Calculations on Pb3HgSeTe3 [Amm2] with DFT-PBEsol yield a K0 of 31 GPa.
With PET-OMat-S (machine-learned potential), we obtain for BaCo2O6 [P-31m] a C44 of 34.55 GPa, a highest zone-center phonon frequency of the computed cell of 609.8 cm-1, a VRH Poisson's ratio of 0.349, a longitudinal acoustic velocity (polycrystalline average) of 5.131 km s⁻¹, a transverse elastic wave velocity in the polycrystal of 2.471 km s⁻¹ and a Debye temperature (elastic) of 346.9 K.
Calculations on Mg2GeSe4 [Fd-3m] (under 3 GPa pressure) with DFT-PBEsol (remark: without LO-TO splitting) yield a top zone-centre optical mode of 329 cm-1.
Calculations on Cu3SeS [R3] with DFT-r2SCAN yield a DOS within ~0.4 eV of EF of 0.700 states/eV per atom, a highest zone-center phonon frequency of the computed cell of 268.8 cm-1 and an enthalpy of mixing ΔH_mix from the R32 end members Cu3S2 and Cu3Se2 of 4.749 meV atom⁻¹.
Calculations on 1T-niobium(IV) selenide [P-3m1] with GFN1-xTB (tight binding) yield a DOS within ~0.4 eV of EF of 1.040 states/eV per atom.
With OFR2, we obtain for rhombohedral divanadium trioxide a DOS within ~0.2 eV of EF of 0.659 states/eV per atom, a degree of spin polarisation around EF of 98.48 % and a largest local magnetic moment (spin contribution) of 1.870 μB. Measurements on V2O3 (R-3c) find an ordered moment of 1.2 μB (for V).
With DFT-PBEsol, we obtain for Ba4ZnCd [Cmmm] (biaxial ε∥ = -1.5%, (001) plane) (remark: without LO-TO splitting) a top zone-centre optical mode of 103 cm-1.
With DFT-PBEsol, we obtain for WGeSi [C2/c] a formation enthalpy of -0.08 eV per atom.